{"compound": "VPt4SSe9", "space_group": "P3m1, #156", "system": "antimony replacing selenium (site 8 of 9), 1 of 27 replaced", "method": "r2SCAN+rVV10", "remark": "doubtful: the cells may differ in a second way, such as a distortion that only some of them made, so their differences needn't come from the stated change", "density of states within about 0.4 eV of the Fermi level [states/eV per atom]": 0.285, "spin polarisation near the Fermi level [%]": 36.30, "net spin moment of the cell [μB]": 4.112, "largest spin moment on one atom [μB]": 1.622}
{"compound": "La6AlSb2", "system": "film, in (10-10) orientation,, ca. 7 Å thick, in the ordered crystal's own setting, outermost La sites occupied by Nd", "method": "PBEsol", "net moment [μB/atom]": 1.24}
{"compound": "Ca3Pt2Rh2Ge4", "space_group": "C2/m, #12", "system": "indium replacing germanium (3-fold site), 1 of 12 replaced", "method": "r2SCAN+SOC", "density of states within about 0.4 eV of the Fermi level [states/eV per atom]": 0.387}
{"compound": "ZrTiCoPd", "space_group": "P4mm, #99", "method": "PET-OMat-S (machine-learned potential)", "bulk modulus [GPa]": 146}
{"compound": "Mg5Rh2Pt", "space_group": "Pbam, #55", "system": "cobalt replacing platinum, 1 of 4 replaced", "method": "PBEsol", "density of states within about 0.4 eV of the Fermi level [states/eV per atom]": 0.433}
{"compound": "ordered In0.125Ga0.25Al0.625N", "space_group": "P3m1, #156", "system": "cadmium replacing indium, 1 of 4 replaced", "method": "r2SCAN", "lattice constant a [Å]": 3.164, "lattice constant c [Å]": 20.74, "mean distance from the doped site to its 4 nearest neighbours [Å]": 2.158, "change in volume per atom [%]": -0.130}
{"compound": "ordered PbSnSe0.5Te1.5", "space_group": "R-3m, #166", "method": "PBEsol", "remark": "doubtful: the gap is so narrow that the bands may be crossed or inverted", "calculated smallest direct gap [eV]": 0.078}
{"compound": "Ru3Co2Ni2", "space_group": "Cm", "system": "(010) surface, 3.9 Å film", "method": "HSE06", "remark": "doubtful: the run may have ended in a false, metastable or unconverged electronic or spin state", "net moment [μB/atom]": 1.42}
{"compound": "Cs2Ag2HfSe4", "space_group": "C222, #21", "system": "niobium replacing hafnium, 1 of 4 replaced", "method": "PBEsol", "net spin moment of the cell [μB]": 0.960, "largest spin moment on one atom [μB]": 0.511}
{"compound": "Mg5Zr4", "space_group": "I4/mmm, #139", "system": "(100)-oriented surface, 9.8 Å thick film", "method": "LDA", "work function [eV]": 3.41}
{"compound": "RbKZn2P2", "space_group": "P-3m1", "method": "r2SCAN+rVV10", "energy of formation [eV/atom]": -0.56}
{"compound": "ZrP2O6F2", "space_group": "P-3, #147", "system": "neutral native fluorine interstitial, calculated in a cell of 33 atoms", "method": "DD-RSH-CAM", "remark": "doubtful", "calculated widest gap near the Fermi level [eV]": 6.824, "net spin moment of the cell [μB]": 1}